* cubic MgO (Fm-3m, cubic), substitutional vanadium on the Mg site, charge +2, spin 1/2, about D4h symmetry: DD-PBE0 on HSE06 geometries net unpaired spin on all magnesium atoms combined 0.00 electrons, net unpaired spin on all oxygen atoms combined 0.03 electrons, net unpaired spin on all vanadium atoms combined 0.97 electrons